Task: estimate the r²SCAN + Landauer transport result for interstitial O at the asymmetric 33.6° grain boundary (-2 -13 5)/(-3 -3 2) (Σ33) in bcc Mo (site ranked 47 of 90 from the most stable by a learned potential, 0.72 solute atoms per nm²) (remark: this method missed its lab check on pure metals' clean boundaries).
Answer: excess specific resistance relative to the clean boundary 0.049 fΩ m², specific resistance (resistance × area) 0.887 fΩ m², mean electron reflectivity seen from the (-2 -13 5) grain 52.2 %, mean electron reflectivity seen from the (-3 -3 2) grain 51.5 % and G/A (Landauer) 0.5846 ×10¹⁵ S/m²